Simulation summary

## isolated Mo adatom at the B-type step (triangular microfacet) on Ru(0001)
DFT-PBEsol results
remark: the same calculation in r2SCAN+rVV10 missed its lab check on metal adatoms
ΔE_ads at the bottom of the step, from the free atom (negative for exothermic adsorption): -6.605 eV

## a single Cu adatom at a close-packed step, with Ta in every second site of its edge, of Cu(100)
r2SCAN+rVV10 results
remark: this method missed its lab check on metal adatoms; the slab's magnetism may be an artefact; the added element's arrangement is assumed
ΔE_ads at the bottom of the step, from the free atom (negative for exothermic adsorption): -3.996 eV

## single Ti adatom at a close-packed step on vicinal Mo(110)
DFT-PBEsol results
remark: the same calculation in r2SCAN+rVV10 missed its lab check on metal adatoms
ΔE_ads at the bottom of the step, from the free atom (negative for exothermic adsorption): -6.459 eV

## Rh/Rh(111), single adatom at an A-type step with alternating Rh and Cu edge atoms
r2SCAN+rVV10 results
remark: this method missed its lab check on metal adatoms; the slab's magnetism may be an artefact; the added element's arrangement is assumed
ΔE_ads at the bottom of the step, from the free atom (negative for exothermic adsorption): -5.299 eV

## single Ni adatom at a square-microfacet (A-type) step on the Co(0001) surface
r2SCAN+rVV10 results
remark: this method missed its lab check on metal adatoms
ΔE_ads at the bottom of the step, from the free atom (negative for exothermic adsorption): -4.583 eV